Formula & Symmetry & Method & Volume per atom [Å³ per atom] \\
\hline
ordered HgTe$_{0.75}$S$_{0.25}$ & P$\bar{4}$3m & r2SCAN+rVV10 & 32 \\